copper diffusion in bulk face-centered cubic gold
functional: RPBE
remark: the same calculation in r2SCAN missed its lab check
relative energy of substitutional Cu, referenced to the most stable Cu state there: 0.00 eV
energy of the Cu–vacancy complex on Au sites above the most stable Cu configuration there: 0.30 eV